DFT results

According to EAM (force field), Al3Co [R-3m, rhombohedral] (remark: without LO-TO splitting) has a highest Γ-point phonon frequency of 363 cm^-1.

At the DFT (PBEsol) level, W6C5 [C2/m] (remark: without LO-TO splitting) shows a highest Γ-point phonon frequency of 732 cm^-1.

According to DFT (PBEsol), TaHf2C3 [P-3m1, trigonal] (remark: without LO-TO splitting) has a highest Γ-point phonon frequency of 663 cm^-1.

At the SevenNet-l3i5 (machine-learned potential) level, AlIn2As2Sb [Imm2, orthorhombic] (remark: without LO-TO splitting) shows a highest Γ-point phonon frequency of 317 cm^-1.